DFT results

- potassium thallium chloride K2TlCl3 (Cmmm): r2SCAN+rVV10 E_f -1.9 eV per atom
- Ce1 N1 P1 Sn1 (R-3m): r2SCAN+rVV10 E_f -1.1 eV per atom
- Sb2O3 (Fd-3m): DFT-PBE E_f -1.3 eV per atom; vs experimental value: formation enthalpy -1440 kJ/mol for Sb4O6 (cubic, single crystal, 298 K)
- yttrium nickel silicide Y2NiSi2 (Amm2): DFT-r2SCAN E_f -0.8 eV per atom
- lithium beryllium chromium oxide LiBe2CrO4 (R3m): r2SCAN+U E_f -2.7 eV per atom
- RbAlBr4 (Pnma): r2SCAN+rVV10 E_f -1.6 eV per atom
- barium cadmium manganese telluride BaCd2MnTe4 (P3_121): r2SCAN+rVV10 E_f -0.9 eV per atom
- SrNi5GeSi2 (Cmcm): DFT-r2SCAN E_f -0.5 eV per atom
- lanthanum niobium oxide LaNbO4 (I4_1/a): DFT-HSE06 E_f -3.3 eV per atom
- cesium potassium cobalt oxide CsKCoO3 (Cmcm): r2SCAN+U E_f -1.3 eV per atom
- cesium manganese scandium telluride CsMnScTe3 (Cmcm): r2SCAN+rVV10 E_f -1.2 eV per atom
- Rh-Sn compound RhSn4 (Fd-3m): DFT-PBE E_f -0.2 eV per atom
- radium manganese niobium oxide Ra2MnNbO6 (I4/mmm): r2SCAN+U+rVV10 E_f -2.9 eV per atom
- copper oxide Cu5O8 (I-4m2): DFT-r2SCAN E_f -0.4 eV per atom
- Se1 Te1 V1 (P2_1/m): DFT-r2SCAN E_f -0.7 eV per atom
- B3 Co2 Ta3 Te1 (C2/m): r2SCAN+rVV10 E_f -0.5 eV per atom
- As1 Cr1 O3 (R-3): r2SCAN+rVV10 E_f -1.9 eV per atom
- copper iron fluoride CuFeF5 (C2/c): DFT-PBE E_f -1.9 eV per atom
- ordered In1.5Al0.5Te3 (Pm): DFT-r2SCAN E_f -0.5 eV per atom
- SrPdGe3 (I4mm): DFT-r2SCAN E_f -0.6 eV per atom
- potassium iron gold arsenide KFeAuAs2 (I-4m2): DFT-PBE E_f -0.2 eV per atom
- silver iron palladium fluoride AgFePdF6 (P312): r2SCAN+U E_f -1.9 eV per atom
- La(OH)3·5H2O (Cm): r2SCAN+rVV10 E_f -1.4 eV per atom
- cubic perovskite SrSiO3: DFT-r2SCAN E_f -3.0 eV per atom; vs experimental value: SrSiO3 (C2/c): formation enthalpy -1633.9 kJ/mol, or -3.3868 eV/atom (298 K)
- sodium molybdenum sulfide NaMo3S3 (P6_3/m): DFT-r2SCAN E_f -0.9 eV per atom
- Li2 S3 Si1 (Cmc2_1): DFT-PBE E_f -1.1 eV per atom
- KB5O7(OH)2·H2O (P2_1/c): r2SCAN+rVV10 E_f -2.2 eV per atom
- potassium scandium tin sulfide KScSn2S6 (C2/m): r2SCAN+rVV10 E_f -1.1 eV per atom
- cadmium manganese oxide CdMnO3 (Fd-3m): DFT-PBE E_f -1.3 eV per atom
- Th-Rh-In compound ThRhIn (Pnma): DFT-r2SCAN E_f -0.8 eV per atom
- rubidium iron oxide RbFeO2 (Ima2): r2SCAN+U+rVV10 E_f -1.8 eV per atom
- bismuth cadmium selenide Bi2CdSe4 (R-3m): r2SCAN+rVV10 E_f -0.5 eV per atom